Simulation summary

Formula; Case; Theory; Remark; N 1s core-electron binding energy (CEBE) from the adsorbate-free substrate's vacuum level on a scale anchored to one measured line [eV]
amorphous SiO2 with 4.1 OH per nm²; "N atom (in C9H24HfN3; bonded to 2 C and Hf; one of 2 alike) of the adsorbed product of the step O-H* + Hf(NEtMe)4 → O-Hf(NEtMe)3* + HNEtMe, coverage 0.69 per nm²"; r2SCAN ΔSCF on r2SCAN+rVV10 geometries; "its lab check passed, but had no case like this; one small patch, and a learned potential made the glass; the surface is metastable, as it has a lower form; the product may have lower forms"; 403.30